Simulation summary

HSE06 gives a pair made of substitutional niobium on the hafnium site and a vacant oxygen site (Nb_Hf–Va_O) in baddeleyite-type HfO2 (charge 0, spin 1/2, on the O site with 4 Hf at a mean 2.20 Å, about C1 symmetry, nucleus: Nb with 6 O at 2.04 to 2.24 Å, part of the defect and with the most spin) a net unpaired spin inside the atomic Voronoi polyhedron of 0.806 electrons, an integrated s spin density inside the atomic PAW sphere of 0.007 electrons, a p contribution to the site's PAW-sphere spin magnetisation of 0.008 electrons and an integrated d spin density inside the atomic PAW sphere of 0.738 electrons.
DD-PBE0 on HSE06 geometries predicts that a pair made of substitutional boron on the carbon site and substitutional sulfur on the carbon site (B_C–S_C) in 4H-SiC (4H polytype, charge 0, spin 1/2, on the hexagonal site of C and the quasi-cubic site of C, about C1 symmetry, nucleus: Si with 4 C at 1.88 to 1.89 Å, 2.72 Å from the atom with the most spin) (remark: probably depends on the cell's size) has a net unpaired spin inside the atomic Voronoi polyhedron of 0.055 electrons.